Computed values

MoPd6Zn in P4/mmm / WC / near-Fermi-level density of states (DOS, window half-width ≈ 0.4 eV): 0.632 states/eV per atom
L10 PtMn / MS0 (remark: doubtful: the run may have ended in a false, metastable or unconverged electronic or spin state) / near-Fermi-level density of states (DOS, window half-width ≈ 0.4 eV): 0.430 states/eV per atom / maximum local spin moment: 3.863 μB [measured: ordered moment 4.3 μB (tetragonal, for Mn, 290 K)]
trigonal Co₂Al₂Ge in P-3m1, neutral Coᵢ defect, 30-atom cell / mBEEF / near-Fermi-level density of states (DOS, window half-width ≈ 0.4 eV): 0.482 states/eV per atom
cubic AuAg₇ in Fm-3m / HSE06 / near-Fermi-level density of states (DOS, window half-width ≈ 0.4 eV): 0.234 states/eV per atom